Computed values

Crystal; Case; Functional; Remark; lg(k/s⁻¹) for the reaction starting from the adsorbed state, 250 °C
alpha-cristobalite SiO2(101) with 4.9 surface OCH3 sites/nm²; reaction aniline → C6H6N(CH3)* + H* (in which the surface's O-C bond parts, with what it took from the surface in brackets), at a gas pressure of 10 Pa, in a 1.63 nm² simulation cell; transition-state theory on HSE06-D3(BJ)//r²SCAN+rVV10; "r2SCAN+rVV10 missed its lab check on sticking probabilities; with estimated vibrations"; -18.4